{"formula": "PbSiN2", "sg": "P3m1", "case": "-0.5% biaxial strain in the (0001) plane", "xc": "r²SCAN+rVV10", "direction-averaged hole mass mh (harmonic mean) [m_e]": 0.447, "strain energy [meV atom⁻¹]": 0.881, "average in-plane stress (tensile positive) [GPa]": -1.880}
{"formula": "chalcopyrite AgInSe2", "sg": "I-42d", "case": "+2% biaxial strain in the (001) plane", "xc": "r2SCAN", "strain energy [meV atom⁻¹]": 2.556, "average in-plane stress (tensile positive) [GPa]": 0.719}
{"formula": "H2O", "sg": "Cmc2_1", "xc": "PBEsol+D3", "remark": "doubtful: it includes the strain energy of another functional's geometry", "structural energy difference relative to the I41/amd form [meV atom⁻¹]": -6.34}
{"formula": "YNbO2Se2", "sg": "P-4m2", "case": "on the lattice of YNbO2S2", "xc": "HSE06", "theoretical lowest direct band-gap energy E_dir [eV]": 0.619}